Simulation summary

Calculations on an O atom (bonded to 1 In and 2 Ga; 2.79 Å from the defect) at an O vacancy holding two H (charge +2; as one H on metal and a hydroxyl; the missing O was bonded to 2 In and 1 Ga; nearest metals Ga at 1.8 Å, In at 2.3 Å, In at 2.4 Å, Ga at 3.2 Å and In at 3.4 Å) in a-InGaZnO4 at a low density of 5.24 g/cm³ with HSE06 on r2SCAN geometries (remark: such values missed their lab check; a learned potential made the glass) yield a quadrupole coupling C_Q of ¹⁷O of 5.26 MHz.